zinc-blende gallium arsenide in No. 216, Mnᵢ, charge +2, 5 unpaired electrons, no free-carrier scattering, 1e20 defects/cm³ by r2SCAN + T-matrix and Boltzmann transport (remark: this method missed its lab check on dopants that give free carriers; the defect's scattering is probably a little low; leaves out scattering by the defect's spin or reorientation) => average defect scattering rate of 0.5 THz phonons from the force-constant difference alone 0.0039 ns⁻¹, average defect scattering rate of 1 THz phonons from the force-constant difference alone 0.083 ns⁻¹, average defect scattering rate of 1.5 THz phonons from the force-constant difference alone 0.95 ns⁻¹, average defect scattering rate of 2 THz phonons from the force-constant difference alone 19 ns⁻¹, average defect scattering rate of 3 THz phonons from the force-constant difference alone 32 ns⁻¹, average defect scattering rate of 4 THz phonons from the force-constant difference alone 53 ns⁻¹